Task: estimate the Boltzmann equation in r²SCAN+U result for Dy$_{2}$NiPtO$_{6}$ in P2$_{1}$/c (temperature: 300).
Answer: ratio of the best direction's lattice thermal conductivity to the worst's at 300 K by the Boltzmann equation in r2SCAN+U 1.48, mean width of the phonons, as a share of their frequency, in r2SCAN+U at 300 K 2.3 % and share of the lattice thermal conductivity that is tunnelling between modes in r2SCAN+U at 300 K 7.82 %

Task: estimate the r²SCAN+rVV10 result for KTiNbO$_{5}$ in Pnma.
Answer: shear modulus 41 GPa and Young's modulus 106 GPa

Task: estimate the r²SCANh result for AgO in P2$_{1}$/c.
Answer: theoretical band gap 0.80 eV
Experiment gives it a band gap of 0.7 eV (monoclinic).

Q: What does DFT (r2SCAN) give for phoenicochroite (Pb$_{2}$CrO$_{5}$)?
A: The electrons' distance to the next band at their edge is 0.43 eV, the holes' least distance to the next band, among the states near their edge is 0.25 eV, the hole mass in the lightest direction is 1.25 mₑ, the distance from the holes' edge to the other spin's is 0.00 eV and the holes' distance to the next band at their edge is 0.40 eV.

Task: estimate the DFT (r2SCAN) result for Mg2Cd2TeSe3 in C2.
Answer: electronic permittivity by r2SCAN 5.42

Task: estimate the B3LYP result for MgZnS2 in P-4m2 (remark: without LO-TO splitting).
Answer: highest zone-center phonon 336 cm⁻¹

Q: What does DFT (r2SCAN) give for CuMg$_{2}$GaSe$_{4}$ in I$\bar{4}$2m?
A: The lattice thermal conductivity along a at 300 K by the Boltzmann equation in r2SCAN is 5.88 W/(m K), the lattice thermal conductivity along b at 300 K by the Boltzmann equation in r2SCAN is 5.88 W/(m K), the lattice thermal conductivity along c at 300 K by the Boltzmann equation in r2SCAN is 5.46 W/(m K), the free path beyond which half of the heat is carried at 300 K by the Boltzmann equation in r2SCAN is 95.4 nm, the mean lattice thermal conductivity with one isotope of each element at 300 K by the Boltzmann equation in r2SCAN is 5.85 W/(m K) and the share of the heat-carrying phonons' scattering that is by four-phonon collisions at 300 K by the Boltzmann equation in r2SCAN is 16.8 %.

Task: estimate the DFT (r2SCAN) result for GaIrO$_{4}$ in Cmmm.
Answer: magnetic moment 0.00 μB per atom